{"compound": "La3CoO6", "space_group": "Cmc21", "method": "r2SCAN+U shifted to the HSE06 gap", "refractive index at long wavelengths": 2.01, "electronic permittivity": 4.03, "refractive index at 589 nm": 2.06, "birefringence at long wavelengths": 0.078, "birefringence at 589 nm": 0.095, "Abbe number": 24}
{"compound": "Pa₂OBr₈", "space_group": "Immm", "method": "r2SCAN+rVV10 shifted to the HSE06 gap", "refractive index at long wavelengths": 1.92, "electronic permittivity": 3.69, "refractive index at 589 nm": 2.01, "birefringence at long wavelengths": 0.147, "birefringence at 589 nm": 0.175, "Abbe number": 13}
{"compound": "Na₃Ce₂NpS₆", "space_group": "C2/m", "method": "r2SCAN shifted to the HSE06 gap", "refractive index at long wavelengths": 2.22, "electronic permittivity": 4.93, "refractive index at 589 nm": 2.41, "birefringence at long wavelengths": 0.222, "birefringence at 589 nm": 0.361, "onset of direct absorption at 1 per μm [eV]": 2.23}
{"compound": "LaHfNbO6", "space_group": "P-31c", "method": "r2SCAN shifted to the HSE06 gap", "refractive index at long wavelengths": 2.03, "electronic permittivity": 4.14, "refractive index at 589 nm": 2.08, "birefringence at long wavelengths": 0.080, "birefringence at 589 nm": 0.086, "Abbe number": 33}
{"compound": "Rb₂CaSn₂Se₄", "space_group": "C2/m", "method": "r2SCAN+rVV10 shifted to the HSE06 gap", "refractive index at long wavelengths": 2.73, "electronic permittivity": 7.46, "refractive index at 589 nm": 3.74, "birefringence at long wavelengths": 0.628, "birefringence at 589 nm": 2.919, "onset of direct absorption at 1 per μm [eV]": 1.32}
{"compound": "beta-BiI", "space_group": "C2/m", "method": "r2SCAN+rVV10 shifted to the HSE06 gap", "refractive index at long wavelengths": 3.11, "electronic permittivity": 9.67, "refractive index at 589 nm": 3.80, "birefringence at long wavelengths": 0.290, "birefringence at 589 nm": 0.288, "onset of direct absorption at 1 per μm [eV]": 1.30}
{"compound": "RbLiBe₂Br₆", "space_group": "R3̄", "method": "r2SCAN+rVV10 shifted to the HSE06 gap", "refractive index at long wavelengths": 1.68, "electronic permittivity": 2.82, "refractive index at 589 nm": 1.71, "birefringence at long wavelengths": 0.089, "birefringence at 589 nm": 0.095, "Abbe number": 39}
{"compound": "KAgCrCl₆", "space_group": "C2", "method": "r2SCAN+U+rVV10 shifted to the HSE06 gap", "refractive index at long wavelengths": 1.97, "electronic permittivity": 3.90, "refractive index at 589 nm": 2.31, "birefringence at long wavelengths": 0.347, "birefringence at 589 nm": 0.988, "onset of direct absorption at 1 per μm [eV]": 1.56}